compound & system & method & remark & Al 2p core-level shift (CLS) referenced to the same atom in the defect-free cell [eV] \\
\hline
amorphous Al2O3 on amorphous SiO2 & Al atom (bonded to 4 O at 1.76 to 1.81 Å; 2.6 Å from the defect's centre; 3.3 Å into the amorphous Al2O3 from the interface) at an O vacancy (charge +2; 5.2 Å into the amorphous Al2O3 from the interface) in a stack & HSE06 ΔSCF & atoms' shifts narrowly missed their lab check; one small model of the interface; includes a wider rearrangement of the stack; the frozen core made Al's shifts 12% off in test molecules & 0.47 \\